We ran scalar-relativistic LDA on a single gas-phase pair of neutral Si and Cl atoms (lowest electronic state found, relative to the separate atoms) (remark: not checked against measurements) and found that its E$_{int}$ at R = 0.9 Å is 99.33 eV, its E$_{int}$ at R = 1 Å is 66.50 eV, its E$_{int}$ at R = 1.1 Å is 42.48 eV, its E$_{int}$ at R = 1.2 Å is 25.45 eV, its E$_{int}$ at R = 1.3 Å is 13.92 eV and its E$_{int}$ at R = 1.4 Å is 6.363 eV. When a surface Zr atom (bonded to 6 O and H; 1.3 Å below the adsorbate-free surface's top heavy atom) beside intact adsorbed HfCp(NMe2)3 on bare monoclinic ZrO2(-111) (coverage 0.75 per nm²) is calculated with PBEsol ΔSCF on r2SCAN+rVV10 geometries (remark: its lab check passed, but had no case like this; its calibration, in a metal, may not carry over; less sure, as electrons probably drifted into a level that the hole pulls down; less sure for a transition metal in a compound), the BE(Zr 3d5/2) relative to E$_{vac}$ of the surface prior to adsorption (single-line experimental calibration) is 186.55 eV. We ran optB88-vdW//rev-vdW-DF2 on the reaction Al(Me-amd)Cl* → Al(Me-amd)* + Cl* on Al-terminated θ-CuAl2(001) (Me-amd: N,N'-dimethylacetamidinate) (remark: the same calculation in rev-vdW-DF2 missed its lab check) and found that its activation energy (E$_a$) relative to the adsorbed reactant state is 0.81 eV. We ran transition-state theory on ωB97M-V//r2SCAN+rVV10 on the reaction O-[C5H13O2Si]* + Hf(NEtMe)4 → O-Hf(NEtMe)3* + [C5H13O2Si]NEtMe* (Hf(NEtMe)4 = tetrakis(ethylmethylamido)hafnium) at a full inhibitor layer of trimethoxy(propyl)silane (bound by Si(nPr)(OMe)3 + H* → SiC5H13O2* + CH4O; 2.5 per nm²), less one molecule per cell, on amorphous HfO2 with 6.7 OH per nm² (1.19 nm² cell, gas at 10 Pa) (remark: not checked against measurements; a by-product's leaving isn't counted; an unconfirmed saddle; crowded by its periodic images; one patch of a glass that a learned potential made; other bonds change too; the product can fall back, so it assumes a further step that takes 1 s; with estimated vibrations) and found that its log10 of the site-normalized net reaction rate in s⁻¹ at 150 °C, with competing channels neglected is -15.7, its log10 of the site-normalized net reaction rate in s⁻¹ at 250 °C, with competing channels neglected is -16.6 and its log10 of the site-normalized net reaction rate in s⁻¹ at 350 °C, with competing channels neglected is -17.2. When gaseous RhMe2 (name: dimethylrhodium) is calculated with PBE0-D3(BJ)//ωB97X-D3(BJ) (remark: not checked against measurements), the IE_v is 7.98 eV, the electron affinity at the fixed neutral geometry is 0.72 eV, the adiabatic electron affinity EA_ad is 0.82 eV and the negative-ion vertical detachment energy is 0.78 eV. We ran r2SCAN-D4//ωB97X-D3(BJ) on gaseous ZrCl⁺ (triplet, cation of: zirconium monochloride) (remark: the singlet is spin-contaminated, so the true gap is probably about twice this) and found that its ΔE$_{elec}$(singlet − triplet) is 0.21 eV. When O on N's site in a stack of amorphous HfO2 and amorphous SiO2 between TiN(001) electrodes with 1.7 more O per nm² (4.2 Å inside the electrode from interface 1 (with the amorphous HfO2), at a site bonded to 6 Ti, 8.6×10¹³ per cm²) is calculated with LAK (remark: one site in one model), the Bader charge of the O atom is -1.48 e. We ran RPBE//rev-vdW-DF2 on N$_2$H$_4$(ad) → NH$_2$NH(ad) + H(ad) on EtCp/Ru(0001) (EtCp precoverage 1.3 × 10¹⁴ cm⁻²) (1.59 nm² cell) and found that its activation energy (E$_a$) relative to the adsorbed reactant state is 1.06 eV and its reverse activation barrier from the separately adsorbed products is 1.48 eV. When the $\mathrm{F_{O}}$–$\mathrm{P_{Si}}$ pair in sinoite (Si$_2$N$_2$O) (charge -2, atom: F with 1 Si at 1.59 Å, part of the defect) is calculated with PBEsol ΔSCF on r2SCAN geometries (remark: such values missed their lab check, which had only other elements), the F 1s BE shift referenced to the fluorine-on-oxygen defect with charge +1 is -4.10 eV. We ran r2SCAN+rVV10 on the (11$\bar{2}$0)-oriented 180° domain wall in Al$_{0.667}$Gd$_{0.333}$N with the wurtzite structure (the armchair inversion boundary, one random arrangement of 240 sites) (remark: not checked against measurements) and found that its domain wall energy is 219 mJ/m² and its mean barrier for sideways motion of the flat domain wall by one step is 185 mJ/m². When the reaction of [VO(OH)$_3$] with HF in water to give [VOF(OH)$_2$] and H$_2$O is calculated with PBE0-D3(BJ)/SMD//B3LYP-D4 with 12 explicit outer waters (remark: not checked against measurements, and ωB97M-V/SMD's mean absolute error on binding constants is 1.8 log units; a species often fell apart among outer waters), the log_10 K (25 °C) is 1.9. When the $\mathrm{V_{As}}$–$\mathrm{H_{i}}$ pair in GaAs (charge +2, atom: Ga with 1 H at 1.61 Å and 3 As at 2.46 Å, 1.6 Å from the defect) is calculated with r2SCAN, the ground-state q$_{Bader}$(Ga) is 0.74 e and the change in Ga Bader charge relative to the perfect crystal is 0.07 e.